Crystal, Symmetry, Case, Method, Calculated minimum direct band gap [eV]
RbAuSe, "Cmcm, #63", +2% biaxial strain in the (001) plane, HSE, 2.961